DFT results

Within rev-vdW-DF2, Ru(CO)4 on H/Ru(0001) at an H precoverage of 9.8 atoms/nm² (cell cross-section 1.02 nm^2) (remark: it may split as it lands) is found to have a shortest bond from adsorbate Ru to surface Ru of 2.61 Å, a shortest bond from adsorbate C to surface Ru of 2.06 Å, a shortest bond from adsorbate O to surface Ru of 2.39 Å, a longest Ru-C bond length within the adsorbate of 2.10 Å and a longest C-O bond length within the adsorbate of 1.21 Å.